Computed values

TiSn₄S₄Se₆ in P3m1, (0001) plane strained biaxially by +0.75% by SevenNet-l3i5+D3(BJ) (machine-learned potential) => strain energy per atom 1.022 meV/atom, average in-plane stress (tensile positive) 0.905 GPa